When the vacancy-Mg pair (V(N)–Mg(Si)) in β-Si3N4 (charge -2, spin 1/2, on the N site with 3 Si at a mean 1.73 Å, about Cs symmetry, nucleus: Si with 3 N at 1.78 Å, with the most spin) is calculated with r²SCAN on HSE06 geometries, the spin-up minus spin-down electron count in the atom's Voronoi cell is 0.300 electrons.
When the vacancy-As pair (V(Si)–As(Si)) in diamond cubic Si [Fd-3m, no. 227] (charge 0, spin 1/2, about Cs symmetry, nucleus: Si with 4 Si at 2.36 Å, 5.91 Å from the atom with the most spin) is calculated with HSE06, the spin-up minus spin-down electron count in the atom's Voronoi cell is 0.015 electrons, the PAW-sphere s spin population of the atom is 0.001 electrons, the site-projected net spin of p character (PAW sphere) is 0.005 electrons and the integrated d spin density inside the atomic PAW sphere is 0.001 electrons.
When Ti replacing Hf in monoclinic HfO2 (charge +1, spin 1/2, about C1 symmetry, nucleus: Ti with 7 O at 1.88 to 2.24 Å, part of the defect, 2.07 Å from the atom with the most spin) is calculated with PBEsol on HSE06 geometries, the spin-up minus spin-down electron count in the atom's Voronoi cell is -0.026 electrons.
We ran HSE06 on Ni at an interstitial site in 4H-SiC (4H polytype, charge +1, spin 1/2, about Cs symmetry, nucleus: Ni with 4 C at 1.90 to 2.07 Å and 6 Si at 2.22 to 2.37 Å, part of the defect and with the most spin) and found that its spin-up minus spin-down electron count in the atom's Voronoi cell is 0.642 electrons, its PAW-sphere s spin population of the atom is 0.003 electrons, its site-projected net spin of p character (PAW sphere) is 0.005 electrons and its integrated d spin density inside the atomic PAW sphere is 0.630 electrons.
We ran HSE06 on the O self-interstitial in low quartz (SiO2) (charge -1, spin 1/2, about C1 symmetry, nucleus: Si with 5 O at 1.64 to 1.80 Å, 1.7 Å from the atom with the most spin) and found that its spin-up minus spin-down electron count in the atom's Voronoi cell is -0.014 electrons, its PAW-sphere s spin population of the atom is -0.006 electrons, its site-projected net spin of p character (PAW sphere) is -0.007 electrons and its integrated d spin density inside the atomic PAW sphere is 0.001 electrons.